Computed values

Calculations on the (001) face of Ni1 Ta1 in P4/nmm (thickness t = 5.8 Å) with HISS+SOC yield a work function of 4.50 eV. With r2SCAN+rVV10+SOC, we obtain for the (110) face of In1 Rh5 Ta4 in P4/mmm (thickness t = 8.1 Å) a work function of 4.61 eV. With DFT (LDA), we obtain for the (10-10) surface of PtAg5 in P-62m (17.0 Å film) a work function of 4.48 eV. Calculations on the (110) face of Ag1 Mg1 Zr1 in P4/nmm (thickness t = 11.6 Å) with HSE12 yield a work function of 3.96 eV. With HSEsol, we obtain for a film with its surfaces parallel to the (001) planes of Dy1 Ge1 Ti1 (approx. thickness 8 Å, Sc instead of the outermost Dy) (remark: doubtful) a work function of 3.02 eV. With hybrid DFT (HSE06), we obtain for the (101) face of B2 Fe2 Gd1 in I4/mmm (thickness t = 6.7 Å) a work function of 4.60 eV. With HSE06+D3(BJ), we obtain for a free-standing 2D crystal of Mo4 S10 Ta1 in Cm (1-layer) a work function of 6.09 eV. Calculations on the (110) surface of Hf5NbRu4 in P4/mmm (9.1 Å film) with DFT (r2SCAN) yield a work function of 4.33 eV. With HSEsol, we obtain for the (10-10) face of Ni3 Zn2 Zr1 in P-3m1 (thickness t = 10.8 Å) a work function of 4.14 eV. With r2SCAN+SOC, we obtain for the (100) surface of Sc2Pt5Zn in Pbam (13.9 Å film) a work function of 4.02 eV. Calculations on the (010) face of Mg13 Mn1 in C2/m (thickness t = 8.7 Å) with DFT (r2SCAN) (remark: not the ground state) yield a work function of 3.51 eV. With BEEF-vdW, we obtain for the (110) face of N2 Ta1 W1 in Cmc2<sub>1</sub> (thickness t = 4.1 Å) a work function of 3.78 eV.